With PBEsol at r2SCAN's lattice, we obtain for the F–Si complex (F_O–Si_Hf) in m-hafnium dioxide (charge +1, at a 3-fold site of O, C1 symmetry) an average distance between the defect Si atom and 2 neighboring O atoms of 1.737 angstrom and a shortest F–Hf bond length at the defect of 2.130 angstrom.